Within transition-state theory on HSE06-D3(BJ)//r2SCAN+rVV10, tetrakis(dimethylamido)hafnium adsorbed on a full inhibitor layer of (3-aminopropyl)triethoxysilane (bound by APTES + H* → SiC7H18NO2* + C2H6O; 1.7 per nm²) on a-HfO2 slab with 6.7 surface OH per nm² (1.19 nm² cell, gas at 10 Pa) (remark: not checked against measurements; one patch of a glass that a learned potential made; with estimated vibrations) is found to have a log10 of the equilibrium fractional coverage by the intact molecule, ignoring reactions (250 °C) of -6.8.